First-principles data

When splitting of Ru(C2H5)(CO)* into co-products Ru(CO)* and C2H5* on the (10-15) face of ruthenium is calculated with rev-vdW-DF2, the Ru-C distance in the transition state (breaking bond) is 2.91 Å, the magnitude of the transition state's imaginary frequency (rigid slab) is 84 cm-1, the net Bader charge on the adsorbate in the transition state is -0.43 e and the zero-point correction to the forward barrier is 0.01 eV.
We ran rev-vdW-DF2 on the reaction Ru(cyclo[CH2CHCHCHCHCH])(C6H6)* → Ru(C6H6)* + cyclo[CH2CHCHCHCHCH]* on Ru/Si-terminated CsCl-type RuSi(110) and found that its Ru-C distance in the transition state (breaking bond) is 3.52 Å, its magnitude of the transition state's imaginary frequency (rigid slab) is 42 cm-1, its net Bader charge on the adsorbate in the transition state is -0.60 e and its zero-point correction to the forward barrier is -0.07 eV.